DFT results

Within optPBE-vdW, tetragonal Co8Si(110) [I4/mmm] (20.8 Å thick film) (remark: doubtful: it includes the strain energy of another functional's geometry) is found to have a surface energy per unit area of 2.75 J m-2. Within r2SCAN+D3(BJ), orthorhombic UWC2 [Pnma] is found to have an electronic density of states near the Fermi level (within about 0.4 eV) of 0.906 states/eV per atom.